Calculated properties

According to optB88-vdW, Co3Au (space group Pm-3m) (+4.5% strain along [111], no Poisson relaxation) has a theoretical energy gap of 0.0 eV. At the PBEsol level, LaY2LuO6 (space group P3m1) (remark: doubtful) shows an electron effective mass m* of 1.52 m₀. According to rev-vdW-DF2, ordered GeS0.25Se0.5Te0.25 (space group Pm) (+0.5% (001) biaxial strain) has an E_strain of 0.260 meV per atom and a mean in-plane stress (negative in compression) of 0.449 GPa. At the GW (G₀W₀@PBE) level, ZnMgFeH6 (space group F-43m) shows a theoretical energy gap of 2.8 eV. According to PBE, ordered Ga0.5Al0.5N (space group Pmc21) (under uniaxial strain of -3% in the [010] direction) has a mean atomic volume of 11 A^3/atom. According to PBE+D3, a two-dimensional crystal of BiSbSe3 has an electron effective mass m* of 0.12 m₀. At the RPBE level, VMoN2 (space group P4/mmm) (keeping the TiMoN2 lattice) (remark: doubtful) shows a magnetic moment per atom of 0.2 μB/atom. At the PBE level, TiO2 (space group Pnma) (+1.5% (001) biaxial strain) shows an electron effective mass m* of 0.93 m₀. When unstrained TiO2 (anatase, I41/amd) is measured, the electron mass is 1 m_e (single crystal). According to HSEsol, InB2N3 (space group P3m1) (-3.6% uniaxial strain along [0001], other dimensions held) has a theoretical minimum vertical band gap of 1.383 eV. At the PBEsol level, TlAlPAs (space group P3m1) shows a minimum optical phonon frequency ω_min at the Γ point (imaginary modes negative) of 49.42 cm-1. At the PBEsol level, KCa4AsO3 (space group P-6m2) (-3% biaxial (10-10) strain at constant perpendicular cell length) shows an electron effective mass m* of 0.39 m₀. At the PET-OMAD-S (machine-learned potential) level, Ir6GeSi2 (space group P-6) shows a GH of 39.60 GPa, a Hill-averaged Young's modulus of 112.9 GPa, a c11 of 309.0 GPa, a c12 of 290.1 GPa, a c13 of 185.1 GPa and a c33 of 333.6 GPa.